formula	case	theory	remark	infrared intensity (per cell, field normal to the surface) [km/mol]
α-cristobalite SiO2(101) with 4.9 single silanols per nm²	band of the torsion of OH bonded to Si (one mode per cell) at the reacting site before the step Zn-O-H* + HfCl4 → Zn-O-HfCl3* + HCl (earlier: ZnMe2 binds at O-H and loses Me as CH4, then H2O replaces the grafted group's Me with OH, releasing CH4), 1.6 nm² cell	rev-vdW-DF2	not checked against measurements	1.1